Calculated properties

| Compound | Case | Functional | Remark | Intrinsic activation barrier (referenced to the adsorbed reactants) [eV] | TS energy relative to isolated reactants [eV] | Energy barrier for the reverse reaction [eV] | Overall energy barrier (largest rise from any state to a later one) [eV] |
|---|---|---|---|---|---|---|---|
| α-cristobalite SiO2(101) with 4.9 single silanols per nm² | etch step (*O)2SiF2 + PF3(g) → (*O)SiF3 + *OPF2 (PF3 breaking the Si-O back bond; once the site has reacted with 1 HF), 1.63 nm² cell | HSE06-D3(BJ)//r2SCAN+rVV10 | r2SCAN+rVV10 missed its lab check on barriers | 2.10 | 1.80 | 1.37 | 2.10 |